Computed values

At the r2SCAN level, Pd20Te7 [R-3] shows a second-largest principal plasma energy ħω_p as a fraction of the largest of 0.82, a planar-surface αs of 43 %, a T_vis (daylight, 10 nm thick film) of 28 %, a plasmonic quality factor −ε1/ε2 at 800 nm of 0.154, a reflectance at 800 nm of 59 % and a polarization-dependent reflectance difference (800 nm) of 2 points.